At the DFT (PBE) level, CdMnTe₂ [Pmn2₁] (remark: not the ground state) shows an enthalpy of formation of -0.25 eV/atom.
At the HSE06@PBE level, Ca₄PSbO [I4mm] (biaxial ε_∥ = +0.8%, (001) plane) shows a calculated lowest direct bandgap of 2.215 eV.
According to MACE-MPA-0+D3(BJ) (machine-learned potential), BaSnHf₂O₆ [Amm2] has a cell volume per atom of 14.6 Å³ per atom.
According to PBE0, BAlN₂ [P3m1] has a calculated lowest direct bandgap of 7.095 eV.
At the PBE+D3(BJ) level, CdZnCl₄ [C2/m] (strained +3% in shear between [010] and [001]) shows a mean distance to the closest neighbouring atom of 2.497 Å, a minimum first-shell coordination distance d_min of Cd of 2.602 Å and a longest Cd–neighbour distance in the first coordination sphere of 2.652 Å.
At the PET-OMAD-S (machine-learned potential) level, SiGe [I4̄m2] shows an enthalpy of formation of 0.22 eV/atom.
At the DFT (r2SCAN) level, a 2D form of ReSnS₄ shows a density of states within about 0.2 eV of the Fermi energy of 0.574 states/eV per atom.
At the DFT (PBE) level, GeSiO4 [P-421m] (remark: doubtful: it includes the strain energy of another functional's geometry) shows an enthalpy of formation of -1.99 eV/atom.